Simulation summary

HSE06+D3(BJ) predicts that trigonal Sn3TiS8 (P3m1) (-1% [1-100] uniaxial strain) has a calculated energy band gap of 1.35 eV.